BaFe2Al9 [P6/mmm], manganese-on-iron substitution (Mn_Fe), 16.7% Mn doping by WC -> density of states within about 0.4 eV of the Fermi level 0.560 states/eV per atom, spin polarisation near the Fermi level -11.26 %, net spin moment of the cell 2.236 μB, largest spin moment on one atom 1.275 μB
Yb2FeS4 thiospinel by r²SCAN -> density of states within about 0.4 eV of the Fermi level 0.945 states/eV per atom, spin polarisation near the Fermi level 15.43 %, largest spin moment on one atom 3.684 μB
tantalum disulfide [R-3m], manganese-on-tantalum substitution (Mn_Ta), substitution level 1/8 by r²SCAN -> density of states within about 0.4 eV of the Fermi level 0.419 states/eV per atom, spin polarisation near the Fermi level 10.48 %, largest spin moment on one atom 3.907 μB
Ba4Ni4SiGe7 [Cm] by N12 -> density of states within about 0.4 eV of the Fermi level 0.614 states/eV per atom
Ca3AuAl3Ge2 [P31m] by rev-vdW-DF2 -> density of states within about 0.4 eV of the Fermi level 0.209 states/eV per atom
TiNbCSn [P-6m2], gallium-on-tin substitution (Ga_Sn) (next to 6 Nb and 6 Sn), substitution level 1/8 by PBEsol -> density of states within about 0.4 eV of the Fermi level 0.487 states/eV per atom
Ca2PdAu3Ga4 [C222] by PBEsol -> density of states within about 0.4 eV of the Fermi level 0.416 states/eV per atom
Co2PtCu5 [Cmmm], neutral Pt-on-Co antisite (next to 2 Co, 8 Cu and 2 Pt), 32-atom cell by HSE06 (remark: doubtful: the cells may be in different spin or electronic states, so their differences needn't come from the stated change) -> density of states within about 0.4 eV of the Fermi level 0.261 states/eV per atom, spin polarisation near the Fermi level -16.74 %, net spin moment of the cell 14.91 μB, largest spin moment on one atom 2.433 μB
ZrIBr2 [Amm2], selenium-on-iodine substitution (Se_I), substitution level 1/8 by rVV10 -> density of states within about 0.4 eV of the Fermi level 0.405 states/eV per atom
V2TiMoO8 [Cmm2], fluorine-on-oxygen substitution (F_O) (site 3 of 4), substitution level 1/16 by r²SCAN -> density of states within about 0.4 eV of the Fermi level 0.332 states/eV per atom, spin polarisation near the Fermi level 97.54 %, net spin moment of the cell 9 μB, largest spin moment on one atom 1.392 μB
V3Al [Pm-3n] by optB88-vdW -> density of states within about 0.4 eV of the Fermi level 1.500 states/eV per atom, spin polarisation near the Fermi level -3.92 %, largest spin moment on one atom 0.219 μB
Ti2SiAs3 [P-4m2], neutral arsenic-on-silicon antisite defect (As_Si), simulation box of 48 atoms by r²SCAN -> density of states within about 0.4 eV of the Fermi level 0.319 states/eV per atom
CaC2-type yttrium dicarbide, germanium-on-carbon substitution (Ge_C), substitution level 1/16 by optB88-vdW -> density of states within about 0.4 eV of the Fermi level 0.274 states/eV per atom
TiS [P63/mmc], Mg substituting for Ti, 1 in 18 by PBEsol -> density of states within about 0.4 eV of the Fermi level 0.588 states/eV per atom
Ag9ZnIn2 [P4/mmm], neutral indium vacancy (V_In), simulation box of 24 atoms by BLYP -> density of states within about 0.4 eV of the Fermi level 0.284 states/eV per atom
MgLaRhGe2 [I-4m2], barium-on-lanthanum substitution (Ba_La), substitution level 1/5 by optB88-vdW -> density of states within about 0.4 eV of the Fermi level 0.588 states/eV per atom
AgIn3 [Pm-3m], neutral indium vacancy (V_In) (10-fold site), simulation box of 24 atoms by r²SCAN (remark: doubtful) -> density of states within about 0.4 eV of the Fermi level 0.381 states/eV per atom
A15 Mo3Ge [Pm-3n], aluminum-on-germanium substitution (Al_Ge), 25% Al doping by PBEsol -> density of states within about 0.4 eV of the Fermi level 0.493 states/eV per atom
TaPd9Zn2 [P4/mmm] by PBEsol -> density of states within about 0.4 eV of the Fermi level 0.724 states/eV per atom
Zr2AgSe4 [I41/amd], titanium-on-zirconium substitution (Ti_Zr), substitution level 1/8 by HSE06 -> density of states within about 0.4 eV of the Fermi level 0.300 states/eV per atom, spin polarisation near the Fermi level 6.52 %, net spin moment of the cell 2.308 μB, largest spin moment on one atom 1.377 μB
VSn2Pt2Se10 [P-3m1], neutral V-on-Pt antisite, 45-atom cell by r²SCAN+D3(BJ) -> density of states within about 0.4 eV of the Fermi level 0.347 states/eV per atom, spin polarisation near the Fermi level 56.74 %, net spin moment of the cell 5.095 μB, largest spin moment on one atom 1.762 μB
Pt3NiSe8 [R-3m], chlorine-on-selenium substitution (Cl_Se) (next to 3 Pt), substitution level 1/32 by HSE06+D3(BJ) -> density of states within about 0.4 eV of the Fermi level 0.181 states/eV per atom
CaZrCu2 [P4/mmm] by BEEF-vdW -> density of states within about 0.4 eV of the Fermi level 0.822 states/eV per atom
NbFeNiGa [I-4m2], platinum-on-iron substitution (Pt_Fe), substitution level 1/8 by HSE06 -> density of states within about 0.4 eV of the Fermi level 0.373 states/eV per atom